{"formula": "CrNb₂AlC₃", "sg": "R3m", "case": "cell parameters taken from TiNb₂AlC₃", "xc": "OFR2", "density of states within about 0.2 eV of the Fermi level [states/eV per atom]": 0.348, "spin polarisation near the Fermi level [%]": -8.00, "largest spin moment on one atom [μB]": 1.493}
{"formula": "MgTiPd₄", "sg": "Cmmm", "xc": "LDA", "density of states within about 0.2 eV of the Fermi level [states/eV per atom]": 0.589}
{"formula": "Ni2Ge", "sg": "P-62m", "xc": "r2SCAN", "remark": "doubtful", "density of states within about 0.2 eV of the Fermi level [states/eV per atom]": 0.346}
{"formula": "Mo₄Ag", "sg": "I4/m", "xc": "rev-vdW-DF2", "density of states within about 0.2 eV of the Fermi level [states/eV per atom]": 0.950}
{"formula": "Zr₃NO", "sg": "R-3", "case": "[1-100]–[0001] shear strain: +3.38%", "xc": "r2SCAN", "density of states within about 0.2 eV of the Fermi level [states/eV per atom]": 0.451, "energy relative to the unstrained cell [meV/atom]": 5.569, "shear stress [GPa]": 3.622}
{"formula": "TaPd₅Zn₄", "sg": "P4/mmm", "xc": "PBEsol+SOC", "density of states within about 0.2 eV of the Fermi level [states/eV per atom]": 0.337}
{"formula": "Fe2In3", "sg": "P-3m1", "case": "-1% biaxial strain in the (0001) plane", "xc": "PBEsol+SOC", "density of states within about 0.2 eV of the Fermi level [states/eV per atom]": 0.595, "largest spin moment on one atom [μB]": 2.177, "largest orbital moment on one atom, in size [μB]": 0.095}
{"formula": "Fe₅Co₃PtNi", "sg": "P4mm", "case": "under uniaxial strain of -1.5% in the [110] direction", "xc": "MS2", "remark": "doubtful: it relaxed to a cell whose proportions differ from the given one's by over 8%", "density of states within about 0.2 eV of the Fermi level [states/eV per atom]": 0.634, "spin polarisation near the Fermi level [%]": -55.06, "largest spin moment on one atom [μB]": 2.981, "energy relative to the unstrained cell [meV/atom]": 0.362, "uniaxial stress, positive in tension [GPa]": -2.300}
{"formula": "BaIr₂BAs", "sg": "I4mm", "case": "[110]–[001] shear strain: +5.4%", "xc": "sX-LDA", "density of states within about 0.2 eV of the Fermi level [states/eV per atom]": 0.252}
{"formula": "ScMn2B6", "sg": "Immm", "xc": "PBEsol", "density of states within about 0.2 eV of the Fermi level [states/eV per atom]": 0.395, "spin polarisation near the Fermi level [%]": 22.94, "largest spin moment on one atom [μB]": 0.506}
{"formula": "Ag4Cu3Al", "sg": "I4/mmm", "case": "+2.4% uniaxial strain along [001]", "xc": "LDA", "density of states within about 0.2 eV of the Fermi level [states/eV per atom]": 0.282}
{"formula": "LaAuZnBi2", "sg": "P3m1", "xc": "HSE06", "density of states within about 0.2 eV of the Fermi level [states/eV per atom]": 0.024}